First-principles data

Q: What does r2SCAN meta-GGA give for Hf8CN4 in R-3m?
A: The nearest-neighbour bond length d(Hf–N) is 2.23 Å and the nearest-neighbour bond length d(Hf–C) is 2.27 Å.

Task: estimate the r2SCAN+rVV10 result for BiCdCl in Cm.
Answer: nearest-neighbour bond length d(Cd–Cl) 2.59 Å and nearest-neighbour bond length d(Bi–Cd) 2.80 Å